DFT results

[DFT (LDA)] ordered Sn₀.₂₅Si₀.₇₅O₂ (R3m): calculated band-gap energy = 3.23 eV
[DFT-r2SCAN] MgNiTi₂O₆ (R3): calculated band-gap energy = 2.46 eV